Computed values

We ran ωB97M-V//ωB97X-D3(BJ) on the gas-phase ion-pair formation e⁻ + Zr(NHMe)(NMe2)3 → Zr(NMe2)3⁺ + NHMe⁻ + e⁻ (remark: not checked against measurements) and found that its minimum energy thermochemically required for the reaction at 0 K is 8.78 eV. We ran r²SCAN-D4//ωB97X-D3(BJ) on the gas-phase dissociative ionization e⁻ + La(OAc)3 → La(OAc)2 + OAc⁺ (rearranged) + 2 e⁻ (remark: not checked against measurements) and found that its minimum energy thermochemically required for the reaction at 0 K is 13.55 eV. When randomly placed Ga atoms on Ta sites in Ta (Im$\bar{3}$m) (3.0 per 100 lattice sites) is calculated with DFT (PBEsol), the density of states at the Fermi level is 1.2 states/(eV atom). When the reaction CCO* → CO* + C* on Al/Ru-terminated RuAl(110) is calculated with rev-vdW-DF2 (remark: this method missed its lab check), the activation barrier relative to the adsorbed reactant is 0.40 eV. When an O atom (bonded to 2 In and 2 Zn; 2.86 Å from the defect) at an O vacancy (charge +2; the missing O was bonded to 1 In and 3 Zn; nearest metals Zn at 1.8 Å, Zn at 2.0 Å, In at 2.7 Å, Zn at 2.7 Å and In at 3.3 Å) in indium zinc oxide (amorphous, 2 In per 1 Zn) is calculated with r2SCAN meta-GGA (remark: such values missed their lab check; a learned potential made the glass), the NQCC C_Q for ¹⁷O is 2.97 MHz and the asymmetry parameter η of the electric field gradient tensor is 0.49. When adsorption of TaCl$_5$ on fluorinated anatase TiO$_2$(101) bearing 5.2 terminal and 5.2 bridging F per nm² (coverage 0.86 per nm², intact) is calculated with RPBE-D3//r²SCAN+rVV10 (remark: not checked against measurements), the adsorption energy (negative if bound) is -0.48 eV. We ran r²SCAN+rVV10 on a Ga atom (in Cl2Ga; bonded to 2 Cl, and to Co and Si of the surface) of reacted GaCl3 (split into Cl2Ga (on Co and Si) and Cl (on Co and Si)) on bare CoSi2(111), ending in a Si-Co-Si trilayer (coverage 0.91 per nm²) (remark: other products may be lower) and found that its minimum Ga–Cl bond length is 2.11 angstrom, its max. Ga-Cl bond distance is 2.54 angstrom, its r(Ga_ads–Co_surf) is 2.27 angstrom, its r(Ga_ads–Si_surf) is 2.64 angstrom and its height relative to the topmost heavy atom of the surface before adsorption is 1.7 angstrom. When a complex of a Ga vacancy and a Mg-for-Ga substitution ($\mathrm{V_{Ga}}$–$\mathrm{Mg_{Ga}}$) in β-Ga$_2$O$_3$ (on the Ga site with 4 O neighbours at a mean 1.84 Å and the Ga site with 6 O neighbours at a mean 2.00 Å, net spin 2 μB at charge -2 and 1 μB at charge -3, in a metastable form at charge -2) is calculated with HSE06 hybrid DFT (remark: the pair isn't bound at some charges; an unsure charge correction; its two charges lie on unlike sites; such energies were too low in their lab check), the vertical luminescence energy for conduction-band electron capture, initial defect charge -2 is 0.84 eV and the vertical photoionization energy for electron emission from charge state -3 is 3.44 eV. When the gas-phase ligand exchange In(CH3)3 + Al(N(CH3)2)3 → In(N(CH3)2)(CH3)2 + Al(N(CH3)2)2(CH3) is calculated with collision-limit rate theory on PBE0-D3(BJ)//ωB97X-D3(BJ) (remark: not checked against measurements; no saddle was found, and the real rate may be far lower; the pair may be trapped as a complex), the base-10 logarithm of an upper limit to the limiting high-pressure rate constant k$_∞$ in cm³ molecule⁻¹ s⁻¹ at 100 °C is -14.0, the base-10 logarithm of an upper limit to the limiting high-pressure rate constant k$_∞$ in cm³ molecule⁻¹ s⁻¹ at 200 °C is -12.9, the base-10 logarithm of an upper limit to the limiting high-pressure rate constant k$_∞$ in cm³ molecule⁻¹ s⁻¹ at 300 °C is -12.2 and the base-10 logarithm of an upper limit to the limiting high-pressure rate constant k$_∞$ in cm³ molecule⁻¹ s⁻¹ at 400 °C is -11.7. We ran optB86b-vdW on r²SCAN geometries on interstitial vanadium in NbB$_2$ (P6/mmm) (remark: not checked against measurements; it pushes an atom of B off its site) and found that its solution energy of V relative to bulk V is 7.83 eV. We ran r2SCAN meta-GGA on interstitial Au ($\mathrm{Au_{i}}$) in cubic BAs and found that its QTAIM charge of the Au atom with the defect in the +1 charge state is -0.35 e, its QTAIM charge of the Au atom with the defect in the 0 charge state is -0.39 e and its QTAIM charge of the Au atom with the defect in the -1 charge state is -0.50 e. When F on O's site (2.1 Å into the amorphous HfO2 from the electrode's outer plane; nearest its centre are F at 0.0 Å, Hf at 2.0 Å and Hf at 2.2 Å) in a stack of amorphous HfO2 and amorphous SiO2 between TiN(001) electrodes with 1.7 more O per nm² is calculated with PBEsol on r²SCAN geometries (remark: atoms' shifts narrowly missed their lab check; one small model of the interface; the stack has a lower, rebuilt form), the mean initial-state Ti 2p core-level shift (CLS) in binding energy due to the defect for 2 atoms at 3.5 Å from its centre is -0.01 eV. We ran r2SCAN meta-GGA on an interface-adjacent H interstitial in the HfO$_2$/GaN(0001) heterostructure (2.5 Å into the GaN from interface 1, the Ga face, (0001), of GaN against HfO2, bonded to 1 N at charge +1, bonded to 3 Ga at charge -1) (remark: one site in one model; the same calculation in HSE06 missed its lab check) and found that its (+1/-1) charge transition level above the VBM of GaN is 2.24 eV. We ran r2SCAN meta-GGA on O on As's site at the As core of the Frank partial of vacancy type in GaAs (F$\bar{4}$3m) (Burgers vector 1/3⟨111⟩, line along ⟨110⟩, fault plane (111), lowest core structure found, one defect per 16.0 Å of line) and found that its d$_{NN}$(O) at the dislocation core, q = +1 is 1.92 angstrom, its Löwdin charge on O at the dislocation core in charge state +1 is -0.68 e, its distance of the lowest-energy site from the dislocation core centre, charge state +1 is 1.9 angstrom and its ΔV/V (Voronoi) of its most favorable site in the clean core (q = +1) is 0.8 %. We ran r2SCAN meta-GGA on an O atom (bonded to 3 In; 2.44 Å from the defect) at an O vacancy holding two H (charge +2; as one H on metal and a hydroxyl; the missing O was bonded to 3 In and 1 Ga; nearest metals Ga at 2.0 Å, In at 2.1 Å, In at 2.2 Å, In at 2.4 Å and In at 3.6 Å) in indium gallium oxide (amorphous, 3 In per 1 Ga) (remark: such values missed their lab check; a learned potential made the glass) and found that its NQCC C_Q for ¹⁷O is 4.03 MHz and its asymmetry parameter η of the electric field gradient tensor is 0.80. We ran r²SCAN+rVV10 on a 3-atom Re cluster on bare AlN(10-10) (unreacted with the surface) (remark: this method missed its lab check) and found that its energy change on going from the flat-lying to the heaped or upright form is 0.58 eV.